DFT results

According to an index that was given by hand, B2 ScPt (gap: HSE06) (remark: with an index that was given by hand) has a mask's best-focus shift between two pitches of 7.1 nm, a layer thickness d (OD = 3, λ = 193 nm) of 66 nm, a dense-line contrast of the mask of 96.4 %, a 193 nm refractive index (RI) of the film of 1.60 and an extinction coefficient k of the film at 193 nm of 1.65.